Q: What does r2SCAN give for CaRhSbO$_{6}$ [P-31c, #163]?
A: The 2p-projected electron count per O site in the occupied bands is 5.0 and the DOS-weighted average of E − E$_{F}$ over occupied O 2p states is -3.19 eV.

Task: estimate the r2SCAN result for TiRhBi [F-43m, #216].
Answer: 6p-projected electron count per Bi site in the occupied bands 3.6 and centre of gravity of the occupied Bi 6p states with respect to the top of the valence band -3.33 eV

Q: What does r2SCAN give for Er$_{3}$Ni$_{6}$Si$_{2}$ [Im-3m, #229]?
A: The 5d-projected electron count per Er site in the occupied bands is 2.3, the DOS-weighted average of E − E$_{F}$ over occupied Er 5d states is -2.67 eV, the 3d-projected electron count per Ni site in the occupied bands is 8.9, the DOS-weighted average of E − E$_{F}$ over occupied Ni 3d states is -2.22 eV, the 3p-projected electron count per Si site in the occupied bands is 3.2 and the DOS-weighted average of E − E$_{F}$ over occupied Si 3p states is -3.91 eV.

Task: estimate the r²SCAN+rVV10 result for BaRh$_{2}$Sb [R-3m, #166].
Answer: 5p-projected electron count per Sb site in the occupied bands 3.6 and DOS-weighted average of E − E$_{F}$ over occupied Sb 5p states -3.76 eV

Task: estimate the r²SCAN+U result for Tl$_{2}$ZnNp$_{3}$O$_{12}$ [P-1, #2].
Answer: 6d-projected electron count per Np site in the occupied bands 1.7, centre of gravity of the occupied Np 6d states with respect to the top of the valence band -3.61 eV, 5f-projected electron count per Np site in the occupied bands 3.5, centre of gravity of the occupied Np 5f states with respect to the top of the valence band -1.99 eV, 2p-projected electron count per O site in the occupied bands 4.5 and centre of gravity of the occupied O 2p states with respect to the top of the valence band -2.48 eV

Task: estimate the r2SCAN result for NbRu2Ir [P4/mmm].
Answer: 4d-projected electron count per Nb site in the occupied bands 4.1, DOS-weighted average of E − E$_{F}$ over occupied Nb 4d states -3.03 eV, 4d-projected electron count per Ru site in the occupied bands 7.2, DOS-weighted average of E − E$_{F}$ over occupied Ru 4d states -2.66 eV, 5d-projected electron count per Ir site in the occupied bands 7.8 and DOS-weighted average of E − E$_{F}$ over occupied Ir 5d states -3.34 eV

Task: estimate the r²SCAN+U result for K$_{3}$CuNi$_{2}$F$_{9}$ [C2/m, #12].
Answer: 2p-projected electron count per F site in the occupied bands 5.8 and centre of gravity of the occupied F 2p states with respect to the top of the valence band -3.26 eV

Task: estimate the r2SCAN result for Y$_{2}$AgZnAs$_{2}$O$_{2}$ [P-4m2, #115].
Answer: 4s-projected electron count per As site in the occupied bands 1.7, DOS-weighted average of E − E$_{F}$ over occupied As 4s states -10.70 eV, 4p-projected electron count per As site in the occupied bands 4.2, DOS-weighted average of E − E$_{F}$ over occupied As 4p states -2.45 eV, 2p-projected electron count per O site in the occupied bands 4.9 and DOS-weighted average of E − E$_{F}$ over occupied O 2p states -4.11 eV

Task: estimate the r2SCAN result for Y$_{2}$Rh$_{5}$Ga$_{4}$ [Fmmm, #69].
Answer: 4d-projected electron count per Y site in the occupied bands 1.7, DOS-weighted average of E − E$_{F}$ over occupied Y 4d states -2.49 eV, 4d-projected electron count per Rh site in the occupied bands 8.4, DOS-weighted average of E − E$_{F}$ over occupied Rh 4d states -2.41 eV, 4s-projected electron count per Ga site in the occupied bands 1.1 and DOS-weighted average of E − E$_{F}$ over occupied Ga 4s states -6.91 eV

Q: What does r²SCAN+U give for Co1 K2 N6 Na1 O12 [Fm-3]?
A: The 2p-projected electron count per O site in the occupied bands is 4.5 and the centre of gravity of the occupied O 2p states with respect to the top of the valence band is -3.56 eV.

Task: estimate the r²SCAN+U result for MnF$_{4}$ [I4$_{1}$/a, #88].
Answer: 3d-projected electron count per Mn site in the occupied bands 4.6, centre of gravity of the occupied Mn 3d states with respect to the top of the valence band -3.72 eV, 2p-projected electron count per F site in the occupied bands 5.5 and centre of gravity of the occupied F 2p states with respect to the top of the valence band -2.50 eV

Task: estimate the r2SCAN result for CoRu2B2 [P4/mbm].
Answer: 3d-projected electron count per Co site in the occupied bands 7.7, DOS-weighted average of E − E$_{F}$ over occupied Co 3d states -2.55 eV, 4d-projected electron count per Ru site in the occupied bands 7.1, DOS-weighted average of E − E$_{F}$ over occupied Ru 4d states -3.67 eV, 2p-projected electron count per B site in the occupied bands 2.5 and DOS-weighted average of E − E$_{F}$ over occupied B 2p states -5.34 eV

Q: What does r2SCAN give for Pd$_{6}$Pt$_{2}$Bi [C2/m, #12]?
A: The 4d-projected electron count per Pd site in the occupied bands is 9.3, the DOS-weighted average of E − E$_{F}$ over occupied Pd 4d states is -2.52 eV, the 5d-projected electron count per Pt site in the occupied bands is 9.0, the DOS-weighted average of E − E$_{F}$ over occupied Pt 5d states is -2.87 eV, the 6s-projected electron count per Bi site in the occupied bands is 1.7 and the DOS-weighted average of E − E$_{F}$ over occupied Bi 6s states is -11.54 eV.

Task: estimate the r2SCAN result for Tb2Pd2Pb [P4/mbm].
Answer: 5d-projected electron count per Tb site in the occupied bands 2.0, DOS-weighted average of E − E$_{F}$ over occupied Tb 5d states -2.54 eV, 4d-projected electron count per Pd site in the occupied bands 9.3, DOS-weighted average of E − E$_{F}$ over occupied Pd 4d states -3.44 eV, 6s-projected electron count per Pb site in the occupied bands 1.5 and DOS-weighted average of E − E$_{F}$ over occupied Pb 6s states -8.93 eV

Task: estimate the r2SCAN result for RbBi$_{2}$F$_{8}$ [C2/m, #12].
Answer: 4p-projected electron count per Rb site in the occupied bands 6.0, DOS-weighted average of E − E$_{F}$ over occupied Rb 4p states -7.59 eV, 6s-projected electron count per Bi site in the occupied bands 1.7, DOS-weighted average of E − E$_{F}$ over occupied Bi 6s states -7.51 eV, 6p-projected electron count per Bi site in the occupied bands 0.9 and DOS-weighted average of E − E$_{F}$ over occupied Bi 6p states -4.48 eV

Q: What does r2SCAN give for MgPt4ZnGa2 [R-3m]?
A: The 4p-projected electron count per Ga site in the occupied bands is 2.6 and the DOS-weighted average of E − E$_{F}$ over occupied Ga 4p states is -4.62 eV.

Task: estimate the r2SCAN result for NbFeOsAl [F-43m, #216].
Answer: 3p-projected electron count per Al site in the occupied bands 2.3 and centre of gravity of the occupied Al 3p states with respect to the top of the valence band -3.76 eV

Task: estimate the r2SCAN result for Sc2WRu5B2 [P4/mbm].
Answer: 2p-projected electron count per B site in the occupied bands 2.4 and DOS-weighted average of E − E$_{F}$ over occupied B 2p states -3.91 eV

Q: What does r2SCAN give for Co3ZnIn2 [P4/mmm]?
A: The 5p-projected electron count per In site in the occupied bands is 2.5 and the DOS-weighted average of E − E$_{F}$ over occupied In 5p states is -4.07 eV.

Task: estimate the r2SCAN result for Ba$_{5}$Au$_{3}$ [I4/mcm, #140].
Answer: 5p-projected electron count per Ba site in the occupied bands 6.0, DOS-weighted average of E − E$_{F}$ over occupied Ba 5p states -14.58 eV, 5d-projected electron count per Au site in the occupied bands 9.8 and DOS-weighted average of E − E$_{F}$ over occupied Au 5d states -4.58 eV

Task: estimate the r2SCAN result for Ca$_{2}$Ni$_{2}$In [Immm, #71].
Answer: 3d-projected electron count per Ni site in the occupied bands 9.0, DOS-weighted average of E − E$_{F}$ over occupied Ni 3d states -1.53 eV, 5s-projected electron count per In site in the occupied bands 1.5, DOS-weighted average of E − E$_{F}$ over occupied In 5s states -5.90 eV, 5p-projected electron count per In site in the occupied bands 2.9 and DOS-weighted average of E − E$_{F}$ over occupied In 5p states -2.33 eV

Q: What does r²SCAN+rVV10 give for Tl3YU2Te6 [C2/m]?
A: The 6s-projected electron count per Tl site in the occupied bands is 1.9, the centre of gravity of the occupied Tl 6s states with respect to the top of the valence band is -5.46 eV, the 6p-projected electron count per Tl site in the occupied bands is 1.0, the 4d-projected electron count per Y site in the occupied bands is 1.8, the 6d-projected electron count per U site in the occupied bands is 2.1 and the 5f-projected electron count per U site in the occupied bands is 3.2.

Q: What does r2SCAN give for YMgAlGe2 [P3m1]?
A: The 4d-projected electron count per Y site in the occupied bands is 2.0, the DOS-weighted average of E − E$_{F}$ over occupied Y 4d states is -2.88 eV, the 3p-projected electron count per Al site in the occupied bands is 2.0, the DOS-weighted average of E − E$_{F}$ over occupied Al 3p states is -4.47 eV, the 4s-projected electron count per Ge site in the occupied bands is 1.4 and the DOS-weighted average of E − E$_{F}$ over occupied Ge 4s states is -8.98 eV.

Q: What does r2SCAN give for Sc$_{3}$Ru$_{4}$In [R-3m, #166]?
A: The 3d-projected electron count per Sc site in the occupied bands is 1.8, the DOS-weighted average of E − E$_{F}$ over occupied Sc 3d states is -1.84 eV, the 4d-projected electron count per Ru site in the occupied bands is 7.5, the DOS-weighted average of E − E$_{F}$ over occupied Ru 4d states is -1.66 eV, the 5s-projected electron count per In site in the occupied bands is 1.1 and the DOS-weighted average of E − E$_{F}$ over occupied In 5s states is -6.41 eV.

Task: estimate the r2SCAN result for LaScZn$_{2}$Ga$_{2}$ [P-3m1, #164].
Answer: 3d-projected electron count per Zn site in the occupied bands 9.9, DOS-weighted average of E − E$_{F}$ over occupied Zn 3d states -7.49 eV, 4s-projected electron count per Ga site in the occupied bands 1.3, DOS-weighted average of E − E$_{F}$ over occupied Ga 4s states -6.55 eV, 4p-projected electron count per Ga site in the occupied bands 2.9 and DOS-weighted average of E − E$_{F}$ over occupied Ga 4p states -2.20 eV

Q: What does r2SCAN give for La$_{2}$Rh$_{2}$Pd$_{4}$B [P4/mmm, #123]?
A: The 5d-projected electron count per La site in the occupied bands is 2.1, the DOS-weighted average of E − E$_{F}$ over occupied La 5d states is -2.87 eV, the 4f-projected electron count per La site in the occupied bands is 0.2, the DOS-weighted average of E − E$_{F}$ over occupied La 4f states is -2.30 eV, the 4d-projected electron count per Rh site in the occupied bands is 8.3 and the DOS-weighted average of E − E$_{F}$ over occupied Rh 4d states is -2.32 eV.

Q: What does r2SCAN give for MnSb$_{3}$ [Pnma, #62]?
A: The 3d-projected electron count per Mn site in the occupied bands is 5.5, the DOS-weighted average of E − E$_{F}$ over occupied Mn 3d states is -3.46 eV, the 5s-projected electron count per Sb site in the occupied bands is 1.8, the DOS-weighted average of E − E$_{F}$ over occupied Sb 5s states is -9.53 eV, the 5p-projected electron count per Sb site in the occupied bands is 3.4 and the DOS-weighted average of E − E$_{F}$ over occupied Sb 5p states is -3.11 eV.

Q: What does r²SCAN+rVV10 give for CuNiMnTe$_{3}$ [P2$_{1}$/m, #11]?
A: The 3d-projected electron count per Cu site in the occupied bands is 9.7, the DOS-weighted average of E − E$_{F}$ over occupied Cu 3d states is -3.24 eV, the 3d-projected electron count per Ni site in the occupied bands is 8.8, the DOS-weighted average of E − E$_{F}$ over occupied Ni 3d states is -2.08 eV, the 3d-projected electron count per Mn site in the occupied bands is 5.6 and the DOS-weighted average of E − E$_{F}$ over occupied Mn 3d states is -3.16 eV.

Q: What does r2SCAN give for AlB2-type U$_{2}$Ti?
A: The 6d-projected electron count per U site in the occupied bands is 2.9, the DOS-weighted average of E − E$_{F}$ over occupied U 6d states is -2.18 eV, the 5f-projected electron count per U site in the occupied bands is 3.1, the DOS-weighted average of E − E$_{F}$ over occupied U 5f states is -0.99 eV, the 3d-projected electron count per Ti site in the occupied bands is 2.6 and the DOS-weighted average of E − E$_{F}$ over occupied Ti 3d states is -1.28 eV.

Q: What does r2SCAN give for Sr$_{3}$Au$_{3}$In$_{8}$ [Immm, #71]?
A: The 5d-projected electron count per Au site in the occupied bands is 9.7, the DOS-weighted average of E − E$_{F}$ over occupied Au 5d states is -4.93 eV, the 5s-projected electron count per In site in the occupied bands is 1.2, the DOS-weighted average of E − E$_{F}$ over occupied In 5s states is -5.80 eV, the 5p-projected electron count per In site in the occupied bands is 2.4 and the DOS-weighted average of E − E$_{F}$ over occupied In 5p states is -2.90 eV.

Task: estimate the r2SCAN result for Li4TiSe4 [I-42m].
Answer: 3d-projected electron count per Ti site in the occupied bands 2.8, centre of gravity of the occupied Ti 3d states with respect to the top of the valence band -1.62 eV, 4p-projected electron count per Se site in the occupied bands 5.0 and centre of gravity of the occupied Se 4p states with respect to the top of the valence band -1.40 eV

Q: What does r²SCAN+U give for TiVO$_{3}$ [R3c, #161]?
A: The 3d-projected electron count per Ti site in the occupied bands is 2.0, the centre of gravity of the occupied Ti 3d states with respect to the top of the valence band is -5.41 eV, the 3d-projected electron count per V site in the occupied bands is 3.4, the centre of gravity of the occupied V 3d states with respect to the top of the valence band is -1.73 eV, the 2p-projected electron count per O site in the occupied bands is 5.0 and the centre of gravity of the occupied O 2p states with respect to the top of the valence band is -5.40 eV.